DFT results

| compound | system | theory | remark | Bader atomic charge q(F) in the electronic ground state [e] | QTAIM charge of F in the presence of the core hole, including the hole's charge [e] | gain in QTAIM electron population of the adsorbate due to the core hole (exaggerates the charge transfer) | spread of the F 1s initial-state shifts across like atoms (highest minus lowest) [eV] |
|---|---|---|---|---|---|---|---|
| OH/H-terminated Si(100)-(2×1) (one of each per dimer, all OH on the same side of the dimer row) | F atom (bonded to Si of the surface; one of 3 alike) of reacted ClF3 (split into Cl (on Si) and 3 × F (on Si)), θ = 0.85 nm⁻² | r2SCAN on r2SCAN+rVV10 geometries | other products may be lower | -0.87 | -0.07 | 0.19 | 0.40 |